First-principles data

trigonal AlGa5P6 [P31m] | GFN1-xTB (tight binding) | mixing energy relative to GaP and AlP in the P63mc structure -25.51 meV atom⁻¹
Al2GaP3 [Cmc21] | MACE-MPA-0 (machine-learned potential) | mixing energy relative to GaP and AlP in the P63mc structure 4.127 meV atom⁻¹